Calculated properties

- ClCs5S2 (P2_12_12_1): r²SCAN+rVV10 volumetric mass density 4.01 g/cm^3, E_hull (compound itself excluded from the hull) 27 meV per atom, cohesive energy per atom 2.94 eV atom⁻¹
- MgOsSi (P4/nmm): r2SCAN volumetric mass density 8.00 g/cm^3, E_hull (compound itself excluded from the hull) 59 meV per atom, cohesive energy per atom 5.15 eV atom⁻¹, DOS at the Fermi level 0.32 per eV per atom
- MnFeBe4 (F-43m), double counting: fixed, kelvin: 600: PBEsol+DMFT at 600 K with a fixed double counting, paramagnetic paramagnetic DMFT band gap 0.0 eV, largest dynamically screened local magnetic moment along a single axis in the paramagnetic phase (DMFT) 1.9 Bohr magnetons, largest DMFT instantaneous on-site magnetic moment (z component) 2.55 Bohr magnetons
- IrS3U (Pnma): PBE volumetric mass density 9.55 g/cm^3, E_hull (compound itself excluded from the hull) 91 meV per atom, cohesive energy per atom 5.45 eV atom⁻¹, DOS at the Fermi level 1.29 per eV per atom